- Pt8Cu2Ga intermetallic [C2/m]: r2SCAN Ga 4p electron count per atom (filled states) 2.2, occupied Ga 4p band center relative to the Fermi level -4.99 eV